First-principles data

At the DFT-HSE06 level, a germanium-for-gallium substitution (GeGa) (site 1 of 2) in Ga4 Mn5 Zn1 (P4/mmm) (x_Ge = 25%) shows a density of states within about 0.4 eV of the Fermi energy of 0.341 states/eV per atom, a spin polarization ratio near the Fermi energy of -27.02 %, a total magnetization of the cell of 20.68 μ_B and a largest on-site spin moment of 4.337 μ_B.
According to TM, Hf substituting for Zr (site 2 of 2) in ZrMoN2 (R-3) (1 in 12) has a density of states within about 0.4 eV of the Fermi energy of 0.316 states/eV per atom.
At the vdW-DF level, a neutral Te vacancy in Hf2ZrS4Te2 (P-3m1) (36-atom cell) shows a density of states within about 0.4 eV of the Fermi energy of 0.312 states/eV per atom.
At the MS1 level, C3 Ti2 W2 (R3m) shows a density of states within about 0.4 eV of the Fermi energy of 0.415 states/eV per atom.
At the HSE12s level, a neutral vanadium antisite on the tantalum site in Al1 Ta1 V1 (Imma) (periodic cell with 36 atoms) shows a density of states within about 0.4 eV of the Fermi energy of 0.600 states/eV per atom.
According to LDA (VWN), h-W₂N₃ has a density of states within about 0.4 eV of the Fermi energy of 0.406 states/eV per atom.
At the optB88-vdW level, Ge2 Mn6 P1 (P6̄2m) shows a density of states within about 0.4 eV of the Fermi energy of 0.841 states/eV per atom, a spin polarization ratio near the Fermi energy of 41.12 % and a largest on-site spin moment of 2.565 μ_B.
According to DFT-PBEsol, a lead-for-bismuth substitution (PbBi) in Bi1 In1 Ni2 O6 (R3) (1/4 substitution) (remark: doubtful) has a density of states within about 0.4 eV of the Fermi energy of 0.425 states/eV per atom, a spin polarization ratio near the Fermi energy of -0.38 %, a total magnetization of the cell of 0.126 μ_B and a largest on-site spin moment of 0.618 μ_B.
At the optB88-vdW level, an oxygen-for-nitrogen substitution (ON) (next to 3 Hf and 3 Ti) in ordered Hf₀.₂₅Zr₀.₂₅Ti₀.₅N (R3̄m) (x_O = 25%) shows a density of states within about 0.4 eV of the Fermi energy of 0.418 states/eV per atom.
According to DFT-r2SCAN, a neutral barium monovacancy (VBa) (14-fold site) in Ba3 Cu3 Si2 (R3̄m) (periodic cell with 32 atoms) has a density of states within about 0.4 eV of the Fermi energy of 0.335 states/eV per atom.
According to r2SCAN+SOC, a neutral rhodium antisite on the platinum site (RhPt) in Pt1 Rh1 (P4/nmm) (periodic cell with 32 atoms) has a density of states within about 0.4 eV of the Fermi energy of 1.408 states/eV per atom.
According to r2SCAN+rVV10, a cobalt-for-copper substitution (CoCu) in orthorhombic Cu₂GeSe₃ (Imm2) (x_Co = 25%) has a density of states within about 0.4 eV of the Fermi energy of 0.195 states/eV per atom, a spin polarization ratio near the Fermi energy of -24.66 %, a total magnetization of the cell of 2.252 μ_B and a largest on-site spin moment of 2.060 μ_B.
According to SOGGA, Co1 Ni2 Rh1 Ru2 (Cm) has a density of states within about 0.4 eV of the Fermi energy of 1.472 states/eV per atom, a spin polarization ratio near the Fermi energy of -8.87 % and a largest on-site spin moment of 1.491 μ_B.
According to DFT-HSE06, Mo3 N5 Ta1 W1 (P3m1) has a density of states within about 0.4 eV of the Fermi energy of 0.407 states/eV per atom.
According to DFT-r2SCAN, Al1 Fe2 Zr1 (Immm) (remark: doubtful: the cells may be in different spin or electronic states, so their differences needn't come from the stated change) has a density of states within about 0.4 eV of the Fermi energy of 0.978 states/eV per atom, a spin polarization ratio near the Fermi energy of -48.78 % and a largest on-site spin moment of 2.736 μ_B.
According to rVV10, a bismuth-for-vanadium substitution (Bi_V) (next to 6 S) in Mo1 S3 Se1 V1 (P3m1) (1/6 substitution) has a density of states within about 0.4 eV of the Fermi energy of 0.255 states/eV per atom, a spin polarization ratio near the Fermi energy of -16.20 %, a total magnetization of the cell of 2.828 μ_B and a largest on-site spin moment of 0.851 μ_B.
At the DFT-r2SCAN level, a lead-for-arsenic substitution (PbAs) in As2 Cu1 Pd7 (I4/mmm) (1/6 substitution) shows a density of states within about 0.4 eV of the Fermi energy of 0.452 states/eV per atom.
According to HSE03, a neutral aluminum antisite on the titanium site (AlTi) (site 2 of 3) in Al2 C4 Ta1 Ti5 (P3̄m1) (periodic cell with 48 atoms) has a density of states within about 0.4 eV of the Fermi energy of 0.287 states/eV per atom.
At the DFT (LDA) level, an indium-for-gold substitution (InAu) (site 6 of 7) in Au13 Cu2 (P1̄) (1/26 substitution) shows a density of states within about 0.4 eV of the Fermi energy of 0.274 states/eV per atom.
At the HISS level, a neutral Sb-on-Cu antisite in Zr5CuSb3 (P63/mcm) (36-atom cell) shows a density of states within about 0.4 eV of the Fermi energy of 0.390 states/eV per atom.
At the r2SCAN+SOC level, a zinc-for-silver substitution (ZnAg) (site 6 of 7) in Ag7 Pd5 Sb1 Sn3 (Pm) (1/14 substitution) shows a density of states within about 0.4 eV of the Fermi energy of 0.363 states/eV per atom.
At the mBEEF level, W3Mo5 (Pmm2) shows a density of states within about 0.4 eV of the Fermi energy of 0.542 states/eV per atom.
According to DFT-PBEsol, Ruddlesden-Popper Sr3Fe2O6 (I4/mmm) (remark: not the ground state) has a density of states within about 0.4 eV of the Fermi energy of 0.418 states/eV per atom, a spin polarization ratio near the Fermi energy of -64.03 % and a largest on-site spin moment of 3.236 μ_B.
At the DFT-HSE06 level, a nickel-for-cobalt substitution (NiCo) (site 4 of 4) in Co2 Mo2 Ru3 (P3m1) (x_Ni = 25%) shows a density of states within about 0.4 eV of the Fermi energy of 0.645 states/eV per atom, a spin polarization ratio near the Fermi energy of -13.15 %, a total magnetization of the cell of 7.915 μ_B and a largest on-site spin moment of 2.271 μ_B.